First-principles data

PBE run on Ni6Si2B (space group P-62m) finished: ΔH_f = -0.5 eV/atom
r2SCAN run on CuC4N3 (space group Ima2) finished: ΔH_f = 0.4 eV/atom
r2SCAN run on rhombohedral LiCdF3 (space group R3c, rhombohedral) finished: ΔH_f = -2.7 eV/atom
r2SCAN+rVV10 run on orthorhombic LiAgI2 (space group Pna21, orthorhombic) finished: ΔH_f = -0.8 eV/atom
r2SCAN+rVV10 run on tetragonal Rb2TeBr6 (space group I4/m) finished: ΔH_f = -1.2 eV/atom
r2SCAN+rVV10 run on CuS (space group R-3m) finished: ΔH_f = -0.1 eV/atom; vs observed: CuS (covellite, P63/mmc): formation enthalpy = -53.1 kJ/mol, or -0.275 eV/atom (298.15 K)
r2SCAN+rVV10 run on NaGe2As2 (space group R-3m) finished: ΔH_f = -0.2 eV/atom
r2SCAN+rVV10 run on monoclinic InSnTeI (space group Pm, monoclinic) finished: ΔH_f = -0.3 eV/atom
PBEsol run on hexagonal InNbS2 (space group P-6m2, hexagonal) finished: ΔH_f = -1.0 eV/atom
r2SCAN+rVV10 run on rhombohedral zinc metasilicate (ZnSiO3) (space group R-3, rhombohedral) finished: ΔH_f = -2.5 eV/atom; vs observed: ZnSiO3 (phase not stated): formation enthalpy = -294.6 kcal/mol (298 K)
r2SCAN run on rhombohedral rubidium tribromide (RbBr3) (space group R-3m, rhombohedral) finished: ΔH_f = -1.0 eV/atom; vs observed: RbBr3 (Pnma): formation enthalpy = -100 kcal/mol, or -1.084 eV/atom (298 K)
r2SCAN run on tetragonal Ca2YPbH4 (space group P4/mmm, tetragonal) finished: ΔH_f = -0.7 eV/atom